DFT results

At the PET-OMAD-S (machine-learned potential) level, monoclinic Bi4 Pb7 Se13 (C2/m) (-0.5% uniaxial strain along [100]) shows an energy difference ΔE with respect to the unstrained lattice of 0.077 meV atom⁻¹ and a uniaxial stress (tension positive) of -0.171 GPa.